Computed values

Crystal	Symmetry	Case	Theory	Remark	Result
rhombohedral CaCdPH	R3̄m	cell parameters taken from CaZnPH	MACE-MPA-0+D3(BJ) (machine-learned potential)	-	Voigt–Reuss–Hill shear modulus 43.34 GPa; E_Hill 110.9 GPa; single-crystal elastic constant C11 163.9 GPa; single-crystal elastic constant C12 78.72 GPa; single-crystal elastic constant C13 57.20 GPa; single-crystal elastic constant C33 88.53 GPa
CrZn12	Im-3	-	SevenNet-l3i5 (machine-learned potential)	not the ground state	Voigt–Reuss–Hill shear modulus 12.43 GPa; E_Hill 35.10 GPa; single-crystal elastic constant C11 74.36 GPa; single-crystal elastic constant C12 62.43 GPa; single-crystal elastic constant C44 20.23 GPa; Hill-averaged Poisson ratio 0.412
rhombohedral Ti₂Al₃Co₃	R3̄m	cell parameters taken from Ti₂Al₃Pt₃	PET-OMat-S (machine-learned potential)	-	Voigt–Reuss–Hill shear modulus 42.13 GPa; E_Hill 102.7 GPa; single-crystal elastic constant C11 142.5 GPa; single-crystal elastic constant C12 30.81 GPa; single-crystal elastic constant C13 33.04 GPa; single-crystal elastic constant C33 83.50 GPa
orthorhombic HfMnCoPt	Pmmm	-	PET-OMat-S (machine-learned potential)	-	Voigt–Reuss–Hill shear modulus 67.23 GPa; E_Hill 176.6 GPa; Hill-averaged Poisson ratio 0.313; vL (polycrystal) 4.269 km s⁻¹; polycrystalline shear wave velocity 2.227 km s⁻¹; Debye temperature from elastic constants 301.3 K
Sc4IrCoPt2	R-3m	-	MACE-MPA-0 (machine-learned potential)	-	Voigt–Reuss–Hill shear modulus 45.54 GPa; E_Hill 123.2 GPa; single-crystal elastic constant C11 210.2 GPa; single-crystal elastic constant C12 112.1 GPa; single-crystal elastic constant C13 98.70 GPa; single-crystal elastic constant C33 219.8 GPa
Ag2UF6	P-62m	-	SevenNet-0 (machine-learned potential)	-	Voigt–Reuss–Hill shear modulus 9.60 GPa; E_Hill 27.37 GPa; Hill-averaged Poisson ratio 0.425; vL (polycrystal) 3.212 km s⁻¹; polycrystalline shear wave velocity 1.159 km s⁻¹; Debye temperature from elastic constants 160.2 K
L12 TiNi₃	-	-	MEAM (force field)	-	Voigt–Reuss–Hill shear modulus 89.80 GPa; E_Hill 225.9 GPa; total-energy difference E − E_P63/mmc 0.05 meV/atom; Hill-averaged Poisson ratio 0.258; vL (polycrystal) 5.956 km s⁻¹; polycrystalline shear wave velocity 3.403 km s⁻¹
orthorhombic CoPt₂Al₂	Imm2	-	PET-OMat-S (machine-learned potential)	-	Voigt–Reuss–Hill shear modulus 71.32 GPa; E_Hill 187.7 GPa; Hill-averaged Poisson ratio 0.316; vL (polycrystal) 4.731 km s⁻¹; polycrystalline shear wave velocity 2.454 km s⁻¹; Debye temperature from elastic constants 338.4 K
BaTlO6I	P312	-	MACE-MPA-0 (machine-learned potential)	-	Voigt–Reuss–Hill shear modulus 24.09 GPa; E_Hill 64.41 GPa; single-crystal elastic constant C11 130.5 GPa; single-crystal elastic constant C12 81.66 GPa; single-crystal elastic constant C13 31.01 GPa; single-crystal elastic constant C33 82.72 GPa
Mo5Al2C2N	R-3m	-	PET-OMat-S (machine-learned potential)	-	Voigt–Reuss–Hill shear modulus 79.77 GPa; E_Hill 212.9 GPa; single-crystal elastic constant C11 287.9 GPa; single-crystal elastic constant C12 159.1 GPa; single-crystal elastic constant C13 177.6 GPa; single-crystal elastic constant C33 331.4 GPa
monoclinic CsKLiSb	P2₁/m	-	PET-MAD-S 1.6+D3(BJ) (machine-learned potential)	-	Voigt–Reuss–Hill shear modulus 7.37 GPa; E_Hill 18.87 GPa; Hill-averaged Poisson ratio 0.279; vL (polycrystal) 2.692 km s⁻¹; polycrystalline shear wave velocity 1.490 km s⁻¹; Debye temperature from elastic constants 147.5 K
tetragonal Ba₂FePbO₆	P4/mmm	-	MACE-MPA-0 (machine-learned potential)	-	Voigt–Reuss–Hill shear modulus 58.08 GPa; E_Hill 147.1 GPa; single-crystal elastic constant C11 185.4 GPa; single-crystal elastic constant C12 68.90 GPa; single-crystal elastic constant C13 57.43 GPa; single-crystal elastic constant C33 206.6 GPa
Sc3O4At	P4/mmm	-	PET-MAD-S 1.6 (machine-learned potential)	-	Voigt–Reuss–Hill shear modulus 46.87 GPa; E_Hill 118.2 GPa; single-crystal elastic constant C11 240.4 GPa; single-crystal elastic constant C12 82.64 GPa; single-crystal elastic constant C13 14.49 GPa; single-crystal elastic constant C33 114.7 GPa
PdSi	Pm-3m	at 3 GPa	GGA-PBEsol	-	Voigt–Reuss–Hill shear modulus 32.53 GPa; E_Hill 92.26 GPa; Hill-averaged Poisson ratio 0.418; vL (polycrystal) 5.315 km s⁻¹; polycrystalline shear wave velocity 1.993 km s⁻¹; Debye temperature from elastic constants 281.9 K
La2Co2CSi2	C2/m	-	PET-OMat-S (machine-learned potential)	-	Voigt–Reuss–Hill shear modulus 48.83 GPa; E_Hill 125.0 GPa; Hill-averaged Poisson ratio 0.279; vL (polycrystal) 5.072 km s⁻¹; polycrystalline shear wave velocity 2.806 km s⁻¹; Debye temperature from elastic constants 356.9 K
tetragonal Zr₂IrPt₃Si₄	P4̄m2	-	PET-OMat-S (machine-learned potential)	-	Voigt–Reuss–Hill shear modulus 61.42 GPa; E_Hill 166.1 GPa; single-crystal elastic constant C11 245.5 GPa; single-crystal elastic constant C12 163.2 GPa; single-crystal elastic constant C13 155.5 GPa; single-crystal elastic constant C33 250.4 GPa
tetragonal Pd₈Al	I4/mmm	-	PET-OMat-S (machine-learned potential)	-	Voigt–Reuss–Hill shear modulus 37.05 GPa; E_Hill 103.4 GPa; Hill-averaged Poisson ratio 0.395; vL (polycrystal) 4.466 km s⁻¹; polycrystalline shear wave velocity 1.858 km s⁻¹; Debye temperature from elastic constants 253.2 K
monoclinic InAl₃STe₅	Cm	cell parameters taken from InSb₃STe₅	rVV10	doubtful: a control may not isolate what it is meant to, or may not be quite as described	Voigt–Reuss–Hill shear modulus 9.79 GPa; E_Hill 24.74 GPa
tetragonal Mg₅Pd₄Fe	P4/mmm	-	MACE-MPA-0 (machine-learned potential)	doubtful: it relaxed to a cell whose proportions differ from the given one's by over 8%	Voigt–Reuss–Hill shear modulus 30.33 GPa; E_Hill 80.96 GPa; single-crystal elastic constant C11 103.9 GPa; single-crystal elastic constant C12 75.52 GPa; single-crystal elastic constant C13 74.32 GPa; single-crystal elastic constant C33 85.63 GPa
cubic MoCr₄Zn	F4̄3m	-	PET-OMat-S (machine-learned potential)	-	Voigt–Reuss–Hill shear modulus 95.13 GPa; E_Hill 248.5 GPa; single-crystal elastic constant C11 327.2 GPa; single-crystal elastic constant C12 157.0 GPa; single-crystal elastic constant C44 102.5 GPa; Hill-averaged Poisson ratio 0.306
triclinic Pt₄PdNi₇	P1̄	-	EAM (force field)	-	Voigt–Reuss–Hill shear modulus 52.90 GPa; E_Hill 145.9 GPa; Hill-averaged Poisson ratio 0.380; vL (polycrystal) 4.318 km s⁻¹; polycrystalline shear wave velocity 1.903 km s⁻¹; Debye temperature from elastic constants 277.1 K
rhombohedral KNaSrCaCl₆	R3	-	MACE-MPA-0 (machine-learned potential)	-	Voigt–Reuss–Hill shear modulus 9.23 GPa; E_Hill 24.24 GPa; single-crystal elastic constant C11 33.39 GPa; single-crystal elastic constant C12 16.03 GPa; single-crystal elastic constant C13 16.60 GPa; single-crystal elastic constant C33 29.48 GPa
Cd3HgS2Te2	R3m	-	Stillinger-Weber (force field)	-	Voigt–Reuss–Hill shear modulus 23.58 GPa; E_Hill 60.86 GPa; single-crystal elastic constant C11 77.03 GPa; single-crystal elastic constant C12 30.61 GPa; single-crystal elastic constant C13 32.32 GPa; single-crystal elastic constant C33 92.92 GPa
LaHfNbO6	P312	-	MACE-MPA-0 (machine-learned potential)	-	Voigt–Reuss–Hill shear modulus 52.96 GPa; E_Hill 139.9 GPa; single-crystal elastic constant C11 248.2 GPa; single-crystal elastic constant C12 122.1 GPa; single-crystal elastic constant C13 85.46 GPa; single-crystal elastic constant C33 146.7 GPa
rhombohedral BaAu₂Si	R3m	-	MACE-MPA-0 (machine-learned potential)	-	Voigt–Reuss–Hill shear modulus 12.08 GPa; E_Hill 33.91 GPa; single-crystal elastic constant C11 84.45 GPa; single-crystal elastic constant C12 55.76 GPa; single-crystal elastic constant C13 43.36 GPa; single-crystal elastic constant C33 77.53 GPa
ZrS	P63/mmc	-	PET-OMat-S (machine-learned potential)	-	Voigt–Reuss–Hill shear modulus 105.5 GPa; E_Hill 251.2 GPa; total-energy difference E − E_P4/nmm -131.5 meV/atom; Hill-averaged Poisson ratio 0.191; vL (polycrystal) 6.909 km s⁻¹; polycrystalline shear wave velocity 4.270 km s⁻¹
tetragonal FeIr₄Al₃	P4/mmm	-	MACE-MPA-0 (machine-learned potential)	-	Voigt–Reuss–Hill shear modulus 96.08 GPa; E_Hill 256.8 GPa; single-crystal elastic constant C11 412.8 GPa; single-crystal elastic constant C12 149.0 GPa; single-crystal elastic constant C13 226.3 GPa; single-crystal elastic constant C33 324.4 GPa
GeSi5C6	P-4m2	-	GGA-PBEsol	-	Voigt–Reuss–Hill shear modulus 180.3 GPa; E_Hill 422.8 GPa; single-crystal elastic constant C11 491.4 GPa; single-crystal elastic constant C12 22.34 GPa; single-crystal elastic constant C13 133.9 GPa
Mo2Co3Ag2	R3m	-	MACE-MPA-0 (machine-learned potential)	-	Voigt–Reuss–Hill shear modulus 44.26 GPa; E_Hill 121.3 GPa; single-crystal elastic constant C11 254.4 GPa; single-crystal elastic constant C12 161.2 GPa; single-crystal elastic constant C13 88.77 GPa; single-crystal elastic constant C33 234.8 GPa
orthorhombic La₂Cd₆SiGe	Amm2	-	PET-OMat-S (machine-learned potential)	-	Voigt–Reuss–Hill shear modulus 31.96 GPa; E_Hill 81.35 GPa; Hill-averaged Poisson ratio 0.273; vL (polycrystal) 3.766 km s⁻¹; polycrystalline shear wave velocity 2.106 km s⁻¹; Debye temperature from elastic constants 241.1 K
monoclinic Ta₃SnC₄	Pm	-	PET-OMat-S (machine-learned potential)	-	Voigt–Reuss–Hill shear modulus 58.02 GPa; E_Hill 155.1 GPa; Hill-averaged Poisson ratio 0.337; vL (polycrystal) 4.697 km s⁻¹; polycrystalline shear wave velocity 2.332 km s⁻¹; Debye temperature from elastic constants 324.8 K
trigonal Ni₃AgCu₂	P3m1	-	EAM (force field)	-	Voigt–Reuss–Hill shear modulus 39.83 GPa; E_Hill 107.8 GPa; single-crystal elastic constant C11 185.0 GPa; single-crystal elastic constant C12 92.60 GPa; single-crystal elastic constant C13 80.10 GPa; single-crystal elastic constant C33 234.8 GPa